RhB (P63/mmc) | DFT-r2SCAN | volume 10 Å³/atom